Computed values

compound  theory  result
substitutional gallium impurity at the Si₀.₅Ge₀.₅/amorphous Ti₀.₅₀(Si,Ge)0.50 junction (sample 9, atomic plane 1, germanium site 4, adjacent to 3 titanium, 2 germanium and 1 silicon atoms)  r²SCAN (VASP, relaxed, force limit: 0.01)  ΔE_seg (bulk reference) -0.534 eV; electron barrier height shift 0.135 eV; V_doped − V_undoped -2.58 Å3
B for Si in plane 5 (site 1, with 4 Si as neighbours) at a contact of amorphous Ti0.50Si0.50 on Si, sample 1  HSE06 (our DFT code, unrelaxed)  ΔE_seg (bulk reference) -0.705 eV; electron barrier height shift 1.08 eV